Simulation summary

Sr<sub>2</sub>CoF<sub>6</sub> (P2<sub>1</sub>/c)
functional: r2SCAN+U shifted to the HSE06 gap
RI at 589 nm (vibration direction 28° from a): 1.48
principal refractive index at 589 nm (axis inclined 60° to c): 1.50
n (E ∥ b, λ = 589 nm): 1.51

RhGeTe<sub>3</sub> (R-3)
functional: r2SCAN+rVV10 shifted to the HSE06 gap
refractive index perpendicular to the c axis at 589 nm: 4.65
index of refraction for c-polarized light (589 nm): 3.50

C12H8Hg2I4N6 (P-1)
functional: r2SCAN+rVV10 shifted to the HSE06 gap
RI at 589 nm (vibration direction 22° from a): 2.10
refractive index n at 44° from [010] (λ = 589 nm): 2.47
principal refractive index at 589 nm (axis inclined 20° to c): 2.52

Ir4Ge5 (P-4c2)
functional: r2SCAN shifted to the HSE06 gap
refractive index perpendicular to the c axis at 589 nm: 4.68
index of refraction for c-polarized light (589 nm): 5.19

SrV<sub>2</sub>(P<sub>2</sub>O<sub>7</sub>)<sub>2</sub> (P-1)
functional: r2SCAN+U shifted to the HSE06 gap
refractive index n at 37° from [010] (λ = 589 nm): 1.67
principal refractive index at 589 nm (axis inclined 57° to c): 1.71
RI at 589 nm (vibration direction 40° from a): 1.74

(H<sub>3</sub>O)TcO<sub>4</sub> (P1)
functional: r2SCAN+rVV10 shifted to the HSE06 gap
refractive index along the a axis at 589 nm: 2.01
refractive index n at 12° from [010] (λ = 589 nm): 2.01
principal refractive index at 589 nm (axis inclined 27° to c): 2.06

C<sub>14</sub>H<sub>16</sub>N<sub>2</sub>O<sub>3</sub> (P-1)
functional: r2SCAN+rVV10 shifted to the HSE06 gap
RI at 589 nm (vibration direction 13° from a): 1.57
refractive index n at 43° from [010] (λ = 589 nm): 1.89
principal refractive index at 589 nm (axis inclined 22° to c): 2.02

AcNiTcO<sub>6</sub> (P312)
functional: r2SCAN+U shifted to the HSE06 gap
refractive index perpendicular to the c axis at 589 nm: 3.12
index of refraction for c-polarized light (589 nm): 3.02

Ac<sub>2</sub>NpPuN<sub>6</sub> (P2<sub>1</sub>/c)
functional: r2SCAN shifted to the HSE06 gap
refractive index approximately perpendicular to (001) at a wavelength of 589 nm: 3.18
n (E ∥ b, λ = 589 nm): 3.32
RI at 589 nm (vibration direction 4° from a): 3.53

Cs4Fe2O5 (C2/c)
functional: r2SCAN+U shifted to the HSE06 gap
RI at 589 nm (vibration direction 34° from a): 1.80
n (E ∥ b, λ = 589 nm): 1.91
principal refractive index at 589 nm (axis inclined 52° to c): 1.92

CsRbVS<sub>3</sub> (C2/m)
functional: r2SCAN+rVV10 shifted to the HSE06 gap
n (E ∥ b, λ = 589 nm): 2.03
RI at 589 nm (vibration direction 13° from a): 2.26
principal refractive index at 589 nm (axis inclined 50° to c): 2.51

CsHgHF<sub>6</sub> (Cm)
functional: r2SCAN shifted to the HSE06 gap
n (E ∥ b, λ = 589 nm): 1.49
index of refraction for c-polarized light (589 nm): 1.92
n(589 nm) for E ⊥ bc: 2.06